Simulation summary

Formula	Space group	System	Method	Density [g/cc]	Cohesive energy of the solid [eV/atom]
monoclinic KPtF$_5$	C2/m	no spin	DFT-r2SCAN	4.93	3.58